According to r²SCAN, rhombohedral VIn₃O₆ (space group R-3, No. 148) has a shear modulus G of 67 GPa and a Young modulus of 179 GPa.
According to r2SCAN+rVV10, a (001)-oriented surface of rock salt yttrium monobismuthide (space group Fm-3m, No. 225) has a surface energy γ of 0.69 J/m^2.